Simulation summary

## C20H22F4O6S2 (C2)
r²SCAN+rVV10 results
calculated band gap Eg: 4.4 eV